Computed values

Formula & Symmetry & Functional & T$_{ord}$ (fit to magnetic orders) [K] \\
\hline
GdBrCl & Pm & r²SCAN+rVV10 fit to orders, Monte Carlo & 140 \\